Simulation summary

formula; case; theory; remark; result
thermal ALD of Ni2Si on Ni-terminated δ-Ni2Si(100) (axes b < a < c) from Ni(EtCp)2, then SiH3CH3; doses: 10 Pa for 2 s then 100 Pa for 10 s, with 5 s purges; a mean-field microkinetic model on RPBE//rev-vdW-DF2 (worse than guessing on published processes); "this model missed its lab check; growth from the precursor alone may be false; the model has no sink for the precursor's carbon, so any that stays limits growth; saturation is unsure, as dense layers rebuild the surface; no growth of Ni2Si; that may be false, as this functional puts deposition too far uphill"; "net GPC (Ni, 100 °C) 0.00 atoms/nm²; net GPC (Si, 100 °C) 0.00 atoms/nm²; net GPC (Ni, 200 °C) 0.00 atoms/nm²; net GPC (Si, 200 °C) 0.00 atoms/nm²"
thermal ALD, film: NiSi, starting surface: NiSi(111), mixed Ni/Si termination, pulse sequence: Ni(PF3)4, SiH3CH3; doses: 10 Pa for 2 s then 100 Pa for 10 s, with 5 s purges; a mean-field microkinetic model on r2SCAN+rVV10//rev-vdW-DF2 (worse than guessing on published processes); "this model missed its lab check; saturation is unsure, as dense layers rebuild the surface; no growth of NiSi, with solid C favoured; that may be false, as this functional puts deposition too far uphill"; "net GPC (Ni, 200 °C) 0.00 atoms/nm²; net GPC (Si, 200 °C) 0.00 atoms/nm²; net GPC (Ni, 300 °C) 0.00 atoms/nm²; net GPC (Si, 300 °C) 0.00 atoms/nm²; net GPC (Ni, 400 °C) 0.00 atoms/nm²; net GPC (Si, 400 °C) 0.00 atoms/nm²"
NiSi2 thermal ALD with sequential Ni(Cp)2 and Si3H8 pulses on Si-terminated NiSi2(111); doses: 10 Pa for 2 s then 100 Pa for 10 s, with 5 s purges; a mean-field microkinetic model on RPBE//rev-vdW-DF2 (worse than guessing on published processes); "this model missed its lab check; growth from the precursor alone may be false; the model has no sink for the precursor's carbon, so any that stays limits growth; no growth of NiSi2; that may be false, as this functional puts deposition too far uphill"; "net GPC (Ni, 100 °C) 0.00 atoms/nm²; net GPC (Si, 100 °C) 0.00 atoms/nm²; net GPC (Ni, 200 °C) 0.00 atoms/nm²; net GPC (Si, 200 °C) 0.00 atoms/nm²; net GPC (Ni, 300 °C) 0.00 atoms/nm²; net GPC (Si, 300 °C) 0.00 atoms/nm²"